DFT results

| Compound | System | Theory | Remark | Stable charge state q at EF = EV (amorphous Si3N4) [e] | Stable defect charge for the Fermi level at the bottom of the conduction band of amorphous Si3N4 [e] |
|---|---|---|---|---|---|
| near-interface V_N in a SiO2/Si3N4 stack | interface 2, depth 2.4 Å into a-Si3N4, 3 silicon neighbors | TASK | one site in one model; shallow levels aren't counted | 1 | -1 |